vanadium niobium oxide (VNbO4) (Pmma), ε_[010] = +1.5%, uniaxial; MACE-MPA-0 (machine-learned potential); energy relative to the unstrained cell 1.673 meV/atom; uniaxial stress, positive in tension 1.931 GPa